W4Ta3GeSi13 (#5), (11-3) surface plane / r2SCAN+rVV10 / surface energy γ: 2.24 J/m²
Ni4MnO5 (R-3m), temperature: 300, grain: 20 / Boltzmann equation in the hybrid HSE06 (remark: without scattering by spins) / orientationally averaged κph at room temperature from the BTE with HSE06 force constants: 20.52 W/(m K) / smallest eigenvalue of κ_lat (HSE06, phonon BTE, T = 300 K): 20.29 W/(m K) / lattice thermal conductivity anisotropy ratio κ_max/κ_min at room temperature (BTE, HSE06): 1.03 / κl,avg (HSE06, T = 300 K, grain size 20 nm): 7.6 W/(m K)
HgNbHSe2 (P-6m2) / r2SCAN+rVV10 / E_f: -0.69 eV atom⁻¹
LiGeB6 (#64) / r2SCAN / E_f: -0.19 eV atom⁻¹